DFT results

Ti₅Si₃(10-11) (P6₃/mcm) on Co₂Si(101) (Pnma) by r²SCAN+rVV10 => work of separation 5.02 J/m², shortest distance across 2.16 Å, contact potential -1.40 eV
P-43m Cu3NbSe4(110) on R-3m RbTbSe2(10-11) by r²SCAN+rVV10 => work of separation 0.686 J/m², shortest distance across 2.28 Å, interface dipole 1.72 eV
ZrIr₃(110) (Pm-3m) on In₆S₇(100) (P2₁/m) by r²SCAN+rVV10 (remark: this method failed a lab check: work of separation) => work of separation 2.71 J/m²
Ir(111) on Sr-ended SrHfO3(010) (orthorhombic perovskite structure) by r²SCAN+rVV10 (remark: this method failed a lab check: a work of adhesion's change between two substrates) => work of separation 1.04 J/m², work of adhesion (at most twice the metal's surface energy) 1.04 J/m², contact angle 130 degrees